Simulation summary

formula, symmetry, system, method, remark, on-site IFC of B (softest axis) [eV/Å²], intermediate principal on-site spring constant k_mid of boron [eV/Å²], largest eigenvalue of the on-site force-constant matrix of B [eV/Å²]
zinc-blende AlP, F-43m, "interstitial B, charge +1", HSE06 hybrid DFT, "from a small supercell, whose images affect the defect strongly", 2.5, 2.5, 41.6